Computed values

Calculations on an ordered substitutional alloy with Si occupying 1/8 of the Ti sites in TiN (space group Fm-3m) (neutral Ti7SiN8 cell of symmetry Fm-3m) with r2SCAN meta-GGA (remark: good to about 1 Å³) yield a volume change per Si atom relative to the pure host of -3.2 Å³.